Simulation summary

[HSEsol] Ir1 Te6 V2(100) slab (space group C2/m, #12), 9.6 Å film: calculated band gap = 0.0 eV
[HSE] Y2CoZn (space group Fm-3m), (110) surface, 12.0 Å film: calculated band gap = 0.0 eV
[GGA-PBEsol] Ga1 Mg2(10-11) slab (space group P63/mmc, #194), 10.6 Å film: calculated band gap = 0.0 eV
[GGA-PBEsol] Cs1 O1(110) slab (space group Cmce, #64), 15.9 Å film: calculated band gap = 1.2 eV
[GGA-PBEsol] Mo2 Ni1 Rh1(100) slab (space group I4/mmm, #139), 3.7 Å film: calculated band gap = 0.0 eV
[HSE] O4 Ti1 V1(010) slab (space group P21/m, #11), 3.7 Å film: calculated band gap = 2.2 eV
[r²SCAN] Ag4 Mg2 Sr1(100) slab (space group I4/mmm, #139), 7.2 Å film: calculated band gap = 0.0 eV
[HSE] Al4 Ga2 Sr1 (space group Pmm2, #25): calculated band gap = 0.0 eV
[HSE12s+SOC] C3 Nb2 Zr1(010) slab (space group Immm, #71), 6.8 Å film: calculated band gap = 0.0 eV
[DFT-LDA] Br1 H1 S1 Zr1 (space group R3m, #160), two-dimensional structure, 4 layers (remark: doubtful: the gap is so narrow that the bands may be crossed or inverted): calculated band gap = 0.0 eV
[vdW-DF3-opt1] Cs3 F1 O4 S1 (space group P-43m, #215): calculated band gap = 4.3 eV
[HSE] Ba3 Bi2 In2 Sb2 (space group Cm, #8): calculated band gap = 0.0 eV
[GGA-PBEsol] Al1 La1 Zn1(100) slab (space group Imm2, #44), 6.9 Å film: calculated band gap = 0.0 eV
[DFT-LDA] Be1 S3 Zn2 (space group Imm2, #44) (remark: doubtful: the result may owe much to the strain of another method's geometry): calculated band gap = 2.6 eV
[r2SCAN+D3(BJ)] Hg4S3Te (space group Pmn21): calculated band gap = 0.0 eV
[HISS] Ga2GeO5 (space group Cmcm), (010) surface, 9.8 Å film: calculated band gap = 5.1 eV
[HSE] C1 Sc5(11-20) slab (space group R-3m, #166), 4.9 Å film: calculated band gap = 0.0 eV
[HSE06+D3(BJ)] ordered PtSe1.5Te0.5 (space group P21/m, #11), two-dimensional structure, 1 layer: calculated band gap = 0.9 eV
[HSE] Au2 In1 Pd1(100) slab (space group I-4m2, #119), 8.2 Å film: calculated band gap = 0.0 eV
[PBEsol+DMFT] F2 Mn1 S6 (space group C2/m, #12), two-dimensional structure, 1 layer (remark: not the ground state): calculated band gap = 2.5 eV
[r2SCAN+D3(BJ)] Se2 Sn1 Te2 Ti1 (space group P2/m, #10), two-dimensional structure, 1 layer: calculated band gap = 0.0 eV
[SOGGA] Sc2 Se1(10-10) slab (space group P63/mmc, #194), 9.2 Å film: calculated band gap = 0.0 eV
[HSE06+D3(BJ)] I2 S1 Sb2 Se1 (space group Pm, #6), two-dimensional structure, 3 layers: calculated band gap = 1.4 eV
[HSE] Al2 Ni1 Pd3 Zr2(11-20) slab (space group P3m1, #156), 6.3 Å film: calculated band gap = 0.0 eV